DFT results

Cu(111) with no preadsorbed species, band of the twist of CH2 bonded to C and S (mixed with the rock of CH3 bonded to C; the lower in wavenumber of 2 such; one mode per cell) at the reacting site after the step EtSH → SEt* + H* (EtSH dissociates at a bond to H), cell area 0.9 nm² by r²SCAN+rVV10 (remark: not checked against measurements; the product may have lower forms) → infrared intensity (per cell, field normal to the surface) 0.3 km/mol
Si(110) with adsorbed H covering the rest of the surface, band of the umbrella of CH3 bonded to Si (one mode per cell) at the reacting site after the step SiH3CH3(g) → SiH2CH3* + H* (at two bonded surface atoms (bare Si and bare Si)), cell area 1.3 nm² by rev-vdW-DF2 (remark: not checked against measurements; the product may have lower forms) → infrared intensity (per cell, field normal to the surface) 2.4 km/mol
α-cristobalite SiO2(101) surface with 4.9 NH2/nm², band of the symmetric C-H stretch of CH3 bonded to Si (3 modes per cell) at the reacting site after the step N-H* + SiMe3(NMe2) → N-SiMe3* + HNMe2, cell area 1.6 nm² by GGA-PBEsol (remark: not checked against measurements; one of several forms of this termination; the product may have lower forms) → infrared intensity (per cell, field normal to the surface) 6.0 km/mol
Co(0001) with no preadsorbed species, band of the symmetric C-H stretch of CH3 bonded to C (one mode per cell) at the reacting site after the step EtSH → SEt* + H* (EtSH dissociates at a bond to H), cell area 0.8 nm² by rev-vdW-DF2 (remark: not checked against measurements; the product may have lower forms) → infrared intensity (per cell, field normal to the surface) 4.6 km/mol
β-Si3N4(0001) with 6.0 NH2 and 6.0 NH per nm², band of the bend of NH bonded to two Si (the highest in wavenumber of 4 such; one mode per cell) at the reacting site before the step N-HfCl3* + NH3 → N-HfCl2(NH2)* + HCl (earlier: HfCl4 binds at N-H and loses Cl as HCl), 1.5 nm² cell by GGA-PBEsol (remark: not checked against measurements; rough, from few k-points) → infrared intensity (per cell, summed over both in-plane directions) 140 km/mol
otherwise H-covered Ge(110), band of the Si-H stretch of SiH2 bonded to C and Ge (2 modes per cell) at the reacting site after the step SiH3CH3(g) → SiH2CH3* + H* (at two bonded surface atoms (bare Ge and bare Ge)), 1.4 nm² cell by GGA-PBEsol (remark: not checked against measurements; the product may have lower forms) → infrared intensity (per cell, field normal to the surface) 3.0 km/mol
(-111) facet of monoclinic HfO2 hydroxylated to 2.3 terminal and 2.3 bridging OH sites per nm², band of the bend of OH bonded to two Hf (the lower in wavenumber of 2 such; 2 modes per cell) at the reacting site before the step O-H* + SiMe3(NMe2) → O-SiMe3* + HNMe2, cell area 1.3 nm² by rev-vdW-DF2 (remark: not checked against measurements) → infrared intensity (per cell, field normal to the surface) 49 km/mol
a-Al2O3 surface at a coverage of 7.2 OH/nm², band of the bend of OH bonded to two Al (the 5th highest in wavenumber of 6 such; one mode per cell), cell area 1.1 nm² by GGA-PBEsol (remark: not checked against measurements; one small patch, and a learned potential made the glass; rough, from few k-points) → infrared intensity (per cell, summed over both in-plane directions) 340 km/mol